Simulation summary

Task: estimate the scalar-relativistic r2SCAN result for an isolated pair of neutral Ca and Mo atoms (lowest electronic state found).
Answer: HOMO energy at 0.25 Å -5.32 eV, HOMO energy at 0.3 Å -5.21 eV, HOMO energy at 0.35 Å -4.67 eV, HOMO energy at 0.4 Å -4.91 eV, HOMO energy at 0.45 Å -5.00 eV and HOMO energy at 0.5 Å -5.54 eV